Calculated properties

- monoclinic O₄ScV [No. 13], (010)-oriented surface, 15.6 Å thick layer: PBEsol specific surface energy 0.26 J/m²
- monoclinic GaIn₃Sb₄ [No. 8], S_Sb (site 6 of 8), 1 out of 24: LDA (remark: doubtful: it includes the strain energy of another functional's geometry) substitutional energy -0.61 eV
- Cs2SnHg2Te4 [C2/m], (010) surface, 9.4 Å film: r2SCAN electron affinity (EA) 2.98 eV
- tetragonal Ga₄ScTi₂ [No. 139], (101)-oriented surface, 12.5 Å thick layer: HSE06 calculated electronic band gap 0.00 eV
- trigonal CdS₃TeZn₃ [No. 156], V_Zn⁰ (site 4 of 6), 48-atom supercell, elemental reference states: PBEsol defect formation enthalpy ΔHf 2.95 eV
- orthorhombic AuCs₃Ge₄ [No. 59], (100)-oriented surface, 10.7 Å thick layer: r2SCAN+D3(BJ)-ATM specific surface energy 0.38 J/m²
- tetragonal Al₂CaZn₂ [No. 129], (110)-oriented surface, 4.1 Å thick layer: LDA calculated electronic band gap 0.00 eV
- Pt3TeSe5 [R3], sheet, 1 layer: LDA calculated electronic band gap 1.23 eV
- MgZr3Rh4 [R-3m], (11-20) surface, 9.1 Å film: HSE03 vacuum work function 4.11 eV
- cubic HfMo₂ [No. 227], V_Hf⁰, supercell size: 24 atoms, chemical potential limit: Hf-rich: HSE06 (remark: doubtful: it includes the strain energy of another functional's geometry) defect formation enthalpy ΔHf 6.55 eV
- rhombohedral HgSTe₄Zn₄ [No. 160], (112̄0)-oriented surface, 8.5 Å thick layer: r2SCAN electron affinity (EA) 3.69 eV
- monoclinic As₅Ga₇Sb₂ [No. 8], As_Ga⁰ (site 2 of 7), 42-atom supercell: HSE06 calculated electronic gap between occupied and empty levels 0.000 eV
- Ba6MgPbO2 [Fm-3m]: SevenNet-0 (machine-learned potential) formation energy from the elements -1.26 eV/atom
- monoclinic Al₈Ca₃Cu₂Pt₂Sr [No. 8]: PET-OMat-S (machine-learned potential) polycrystalline transverse sound velocity 2.772 km s⁻¹, θD from elastic constants 335.2 K
- GeSi5 [P2/c], (001) surface, 4.1 Å film, hydrogen-capped: r2SCAN IP 5.88 eV
- LaRhNiP2 [P4/nmm], (100) surface, 6.1 Å film: HSE06 electronic density of states near the Fermi level (within about 0.2 eV) 0.236 states/eV per atom